{"formula": "amorphous WO3 with 4.1 OH per nm² (a model of tungsten's native oxide)", "case": "reaction [C4H9O3P]H* + MoO2Cl2 → [C4H9O3P]MoO2Cl* + HCl at a full inhibitor layer of butylphosphonic acid (bound by BuPO3H2 + OH* → PC4H10O3* + H2O; 1.4 per nm²), less one molecule per cell,, 1.46 nm² cell", "xc": "ωB97M-V//r2SCAN+rVV10", "remark": "not checked against measurements; a lower path may exist; from a constrained structure, not a true saddle; one patch of a glass that a learned potential made; the products lie above the transition state", "apparent barrier (transition state vs. separated reactants) [eV]": -0.15}
{"formula": "amorphous HfO2 with 6.7 OH per nm²", "case": "reaction Hf(NMe2)4 → HfC8H24N4(H)* (in which the surface's O-H bond parts, with what it took from the surface in brackets; Hf(NMe2)4 = tetrakis(dimethylamido)hafnium) at a full inhibitor layer of phenylphosphonic acid (bound by PhPO3H2 + OH* → PC6H5O3* + H* + H2O; 3.3 per nm²), less one molecule per cell,, 1.19 nm² cell", "xc": "HSE06-D3(BJ)//r2SCAN+rVV10", "remark": "not checked against measurements; one patch of a glass that a learned potential made; the top may be a constrained point on the way into the layer", "apparent barrier (transition state vs. separated reactants) [eV]": -0.66}
{"formula": "hydroxylated m-ZrO2(-111), bridging OH coverage 4.5 nm⁻²", "case": "reaction MoCl5 → MoCl4* + Cl* at a full inhibitor layer of acetylacetone (enol) (bound by Hacac + OH* → C5H7O2* + H2O; 3.0 per nm²), 1.33 nm² of surface per supercell", "xc": "r2SCAN+rVV10", "remark": "not checked against measurements; the inhibitors move aside, over an unknown barrier; the top may be a constrained point on the way into the layer", "apparent barrier (transition state vs. separated reactants) [eV]": 0.93, "increase in TS energy caused by the inhibitor, relative to the uninhibited surface, each at its best site [eV]": 3.86}
{"formula": "bare Ir(111)", "case": "reaction Ru(tmm)(CO)3 → C7H5O3Ru* + H* (by C-H scission; Ru(tmm)(CO)3 = tricarbonyl(trimethylenemethane)ruthenium) at a full inhibitor layer of aniline (bound by aniline → aniline*; 1.3 per nm²), less one molecule per cell,, 1.59 nm² cell", "xc": "optB88-vdW//r2SCAN+rVV10", "remark": "not checked against measurements", "apparent barrier (transition state vs. separated reactants) [eV]": -2.59, "Ea from the adsorbed state [eV]": 0.10, "increase in TS energy caused by the inhibitor, relative to the uninhibited surface, each at its best site [eV]": -0.50, "reaction energy from the separated reactants to the adsorbed products [eV]": -3.09}
{"formula": "bare cubic-phase TaN(100) with a distortion", "case": "reaction HfCl4 → HfCl3* + Cl* at a full inhibitor layer of (dimethylamino)trimethylsilane (bound by SiMe3(NMe2) → SiC5H14N* + ½ H2; 1.9 per nm²), less one molecule per cell,, 1.54 nm² of surface per supercell", "xc": "optB88-vdW//r2SCAN+rVV10", "remark": "not checked against measurements; its electronic state is in doubt; the ideal slab's distortion is peculiar to this cell", "apparent barrier (transition state vs. separated reactants) [eV]": -2.45, "Ea from the adsorbed state [eV]": 0.51, "reaction energy from the separated reactants to the adsorbed products [eV]": -2.98}
{"formula": "bare W(110) surface", "case": "reaction MoF6 → MoF6* (between the inhibitors) at a full inhibitor layer of ethanol (bound by EtOH → C2H5O* + ½ H2; 6.7 per nm²), 1.48 nm² of surface per supercell", "xc": "optB88-vdW//r2SCAN+rVV10", "remark": "not checked against measurements; the top may be a constrained point on the way into the layer", "apparent barrier (transition state vs. separated reactants) [eV]": -0.98}
{"formula": "bare Co(0001)", "case": "reaction CoCp2 → C10H9Co* + H* (by C-H scission; CoCp2 = bis(cyclopentadienyl)cobalt) at a full inhibitor layer of butanethiol (bound by BuSH → C4H9S* + ½ H2; 6.1 per nm²), 1.47 nm² cell", "xc": "rev-vdW-DF2//r2SCAN+rVV10", "remark": "not checked against measurements; a surface atom is drawn up, over an unknown barrier; from a constrained structure, not a true saddle; its electronic state is in doubt", "apparent barrier (transition state vs. separated reactants) [eV]": 5.37, "Ea from the adsorbed state [eV]": 5.68, "increase in TS energy caused by the inhibitor, relative to the uninhibited surface, each at its best site [eV]": 6.42}
{"formula": "(101)-oriented α-cristobalite SiO2 with single ≡Si–OH groups at a surface concentration of 4.9 nm⁻²", "case": "reaction O-H* + HfCl4 → O-HfCl3* + HCl at a full inhibitor layer of (dimethylamino)trimethylsilane (bound by SiMe3(NMe2) + H* → SiC3H9* + C2H7N; 2.5 per nm²), 1.63 nm² of surface per supercell", "xc": "rev-vdW-DF2//r2SCAN+rVV10", "remark": "not checked against measurements; from a constrained structure, not a true saddle; the true top may be higher", "apparent barrier (transition state vs. separated reactants) [eV]": 0.61, "increase in TS energy caused by the inhibitor, relative to the uninhibited surface, each at its best site [eV]": 1.23}
{"formula": "bare Cu(111) surface", "case": "reaction Ru(chd)(CO)3 → Ru(CO)3* + chd* (Ru(chd)(CO)3 = tricarbonyl(1,3-cyclohexadiene)ruthenium) at a full inhibitor layer of acetylacetone (enol) (bound by Hacac → C5H7O2* + ½ H2; 2.7 per nm²), less one molecule per cell,, 1.48 nm² of surface per supercell", "xc": "optB88-vdW//r2SCAN+rVV10", "remark": "not checked against measurements; a higher saddle may lie on the way; the inhibitors move aside, over an unknown barrier", "apparent barrier (transition state vs. separated reactants) [eV]": -0.71, "Ea from the adsorbed state [eV]": 0.36, "increase in TS energy caused by the inhibitor, relative to the uninhibited surface, each at its best site [eV]": -0.08}
{"formula": "bare Mo(110) surface", "case": "reaction HfCp2Me2 → C12H15Hf* + H* (by C-H scission; HfCp2Me2 = bis(cyclopentadienyl)dimethylhafnium), 1.12 nm² of surface per supercell", "xc": "optB88-vdW//r2SCAN+rVV10", "remark": "r2SCAN+rVV10 missed its lab check on barriers; a lower path may exist; other bonds change too; the saddle may be that of another motion", "apparent barrier (transition state vs. separated reactants) [eV]": -0.89}
{"formula": "amorphous Ta2O5 with 4.7 OH per nm² after the reaction O-H* + Ru(EtCp)(dmpd) → O-Ru(EtCp)* + Hdmpd", "case": "reaction Ru(EtCp)* + H2 → RuH(EtCp)* + H* (with that H on an atom that held the fragment), 1.27 nm² of surface per supercell", "xc": "HSE06-D3(BJ)//r2SCAN+rVV10", "remark": "not checked against measurements; one patch of a glass that a learned potential made; the precursor's own reaction is doubtful; the slab has a lower form", "apparent barrier (transition state vs. separated reactants) [eV]": 0.70, "reaction energy from the separated reactants to the adsorbed products [eV]": 0.09}
{"formula": "pristine (100) surface of TiC", "case": "reaction Ru(tmm)(CO)3 → C7H5O3Ru* + H* (by C-H scission; Ru(tmm)(CO)3 = tricarbonyl(trimethylenemethane)ruthenium), 1.21 nm² of surface per supercell", "xc": "optB88-vdW//r2SCAN+rVV10", "remark": "r2SCAN+rVV10 missed its lab check on barriers", "apparent barrier (transition state vs. separated reactants) [eV]": 0.18}
{"formula": "ruthenium (0001) surface with an ordered (2×2) oxygen adlayer in hcp hollows at 1/4 monolayer coverage", "case": "reaction Ru(EtCp)2 → C14H17Ru* + H* (by C-H scission, on the surface's metal atoms; Ru(EtCp)2 = bis(ethylcyclopentadienyl)ruthenium) at a full inhibitor layer of (dimethylamino)trimethylsilane (bound by SiMe3(NMe2) → SiC3H9* + C2H6N*; 1.1 per nm²), 1.76 nm² of surface per supercell", "xc": "r2SCAN+rVV10", "remark": "not checked against measurements; the inhibitors move aside, over an unknown barrier", "apparent barrier (transition state vs. separated reactants) [eV]": 0.07, "Ea from the adsorbed state [eV]": 1.07, "increase in TS energy caused by the inhibitor, relative to the uninhibited surface, each at its best site [eV]": 1.17, "reaction energy from the separated reactants to the adsorbed products [eV]": -0.85}
{"formula": "a-Al2O3 slab with 7.2 surface OH per nm²", "case": "reaction [C8H19O3P]* + Mo(CO)6 → [C8H19O3P]Mo(CO)5* + CO at a full inhibitor layer of octylphosphonic acid (bound by OctPO3H2 → OctPO3H2*; 4.5 per nm²), 1.11 nm² of surface per supercell", "xc": "rev-vdW-DF2//r2SCAN+rVV10", "remark": "not checked against measurements; from a constrained structure, not a true saddle; one patch of a glass that a learned potential made; the reference layer relaxed to a lower form; the slab has a lower form", "apparent barrier (transition state vs. separated reactants) [eV]": 4.96, "Ea from the adsorbed state [eV]": 5.40}
{"formula": "hydroxylated h-La2O3(0001) with 10.0 OH nm⁻²", "case": "reaction [C4H9S]* + Ru(tmm)(CO)3 → [C4H9S]Ru(tmm)(CO)2* + CO (Ru(tmm)(CO)3 = tricarbonyl(trimethylenemethane)ruthenium) at a full inhibitor layer of butanethiol (bound by BuSH + OH* → C4H9S* + H2O; 5.8 per nm²), less one molecule per cell,, 1.20 nm² of surface per supercell", "xc": "optB88-vdW//r2SCAN+rVV10", "remark": "not checked against measurements; a higher saddle may lie on the way; a spectator ligand has slipped on or left its metal; an unconfirmed saddle; other bonds change too; the slab has a lower form; the surface has many forms, and lower ones may exist", "apparent barrier (transition state vs. separated reactants) [eV]": 2.44, "Ea from the adsorbed state [eV]": 3.29}
{"formula": "wurtzite CoO(0001) with 5.7 bridging OH per nm² (a model of cobalt's native oxide)", "case": "reaction O-H* + MoO2Cl2 → O-MoO2Cl* + HCl at a full inhibitor layer of acetylacetone (enol) (bound by Hacac + OH* → C5H7O2* + H2O; 2.8 per nm²), 1.40 nm² cell", "xc": "HSE06-D3(BJ)//r2SCAN+rVV10", "remark": "not checked against measurements; from a constrained structure, not a true saddle; its electronic state is in doubt; the top may be a constrained point on the way into the layer; the true top may be higher", "apparent barrier (transition state vs. separated reactants) [eV]": -0.88, "Ea from the adsorbed state [eV]": 1.58, "increase in TS energy caused by the inhibitor, relative to the uninhibited surface, each at its best site [eV]": 0.65}